DFT results

According to rev-vdW-DF2//r2SCAN+rVV10, WF$_6$ adsorption on GaN(0001) covered by OH on 0.75 and H$_2$O on 0.25 of the top Ga atoms (not dissociated, surface concentration 0.95E14 cm-2) (remark: not checked against measurements; the slab has an unscreened polarization field; the surface is metastable, as it has a lower form; a bond of the surface opens) has an E$_{ads}$ (negative for stable adsorption) of -1.33 eV.
According to ωB97M-V//r2SCAN+rVV10, SiH$_2$I$_2$ adsorbed on the fluorinated α-Al$_2$O$_3$(0001) surface with a bridging F density of 15.3 nm⁻² (not dissociated, surface concentration 0.73E14 cm-2) (remark: not checked against measurements) has an E$_{ads}$ (negative for stable adsorption) of -0.39 eV.
At the ωB97M-V//r2SCAN+rVV10 level, CO$_2$/a-SiO$_2$ (dried surface, strained exposed Si, 1.4 free OH nm⁻²) (not dissociated, surface concentration 0.69E14 cm-2) (remark: the same calculation in r2SCAN+rVV10 missed its lab check; one small patch, and a learned potential made the glass; the surface is metastable, as it has a lower form; at best metastable, as a reacted form is lower in r2SCAN+rVV10) shows an E$_{ads}$ (negative for stable adsorption) of -0.38 eV.
At the rev-vdW-DF2 level, Rh(EtCp)(cod) adsorbed on Rh(111) (cod: 1,5-cyclooctadiene) (remark: this method missed its lab check) shows an adsorption energy (negative values indicate binding) of -1.56 eV and a formation energy E$_f$ with respect to solid rhodium and gaseous CH$_4$ and H$_2$ of 13.44 eV.
According to r2SCAN+rVV10, Hf(NMe2)4 adsorbed on Ge(100)-(2×1), with one H on each dimer atom (not dissociated, surface concentration 0.78E14 cm-2) (remark: not checked against measurements) has an E$_{ads}$ (negative for stable adsorption) of -0.70 eV.
At the rev-vdW-DF2//r2SCAN+rVV10 level, SiMe3Cl adsorbed on hydroxylated monoclinic HfO2(-111), with 2.3 terminal OH and 2.3 bridging OH per nm² (not dissociated, surface concentration 0.76E14 cm-2) (remark: not checked against measurements; at best metastable, as a reacted form is lower in r2SCAN+rVV10) shows an E$_{ads}$ (negative for stable adsorption) of -0.68 eV.
At the RPBE//rev-vdW-DF2 level, F* on Mo(110) with 8.9 pre-adsorbed C* per nm² (surface cell area 1.12 nm²) (remark: the same calculation in rev-vdW-DF2 missed its lab check on clean surfaces; the surface itself rearranges; the layer rearranges into a lower form than its reference; the layer has a lower arrangement that the search missed; may include a further rebuilding of the surface) shows an adsorption energy (negative values indicate binding) of -5.52 eV and an adsorption energy relative to that on the clean surface (positive = destabilized) of -0.90 eV.
According to optB88-vdW//rev-vdW-DF2, the cyclo[CH$_2$CH$_2$CH$_2$CHCH] surface species on iridium (211) (remark: the same calculation in rev-vdW-DF2 missed its lab check) has an adsorption energy (negative values indicate binding) of -2.13 eV and a formation energy w.r.t. CH$_4$(g) + H$_2$(g) of 2.67 eV.
According to r2SCAN+rVV10//rev-vdW-DF2, N$_2$H$_4$ on acac-precovered Ru(0001) (1.9 acac/nm²) (1.59 nm² cell, acac: acetylacetonate) (remark: the same calculation in rev-vdW-DF2 missed its lab check on clean surfaces) has an adsorption energy (negative values indicate binding) of -2.50 eV.
At the r2SCAN+rVV10//rev-vdW-DF2 level, Si(CH$_3$)$_3$(N(C(CH$_3$)(NCH$_3$))(CH$_3$))(ads) on cobalt (0001) (remark: the same calculation in rev-vdW-DF2 missed its lab check) shows an adsorption energy (negative values indicate binding) of -1.67 eV and a formation energy ΔE$_f$ with respect to gaseous CH$_4$, NH$_3$, SiH$_4$ and H$_2$ of 3.92 eV.
At the RPA+rSE@PBEsol//r2SCAN+rVV10 level, AlMe2Cl adsorbed on 4H-SiC(0001), with one OH on each top Si atom (not dissociated, surface concentration 1.02E14 cm-2) (remark: not checked against measurements; an idealized termination; counts from the monomer, though the vapour can be largely dimers) shows an E$_{ads}$ (negative for stable adsorption) of -0.93 eV.
According to RPBE//rev-vdW-DF2, N2H4 adsorbed on Cu(111) (remark: the same calculation in rev-vdW-DF2 missed its lab check) has an adsorption energy (negative values indicate binding) of -0.20 eV and a formation energy w.r.t. NH$_3$(g) + H$_2$(g) of 1.81 eV.